Co(CH2CHCH2)(CO)3(a) → Co(CH2CHCH2)(CO)2(a) + CO(a) on the cobalt (0001) surface by rev-vdW-DF2 (remark: it probably has a faster way to split; the saddle is mainly another motion than the bond's breaking) → Co-O bond length in the transition state (breaking bond) 2.21 Å, magnitude of the imaginary vibrational wavenumber at the saddle point, slab kept rigid 28 cm-1, net Bader charge of the adsorbate at the transition state -1.15 e, E_ZPE(TS) − E_ZPE(IS) -0.01 eV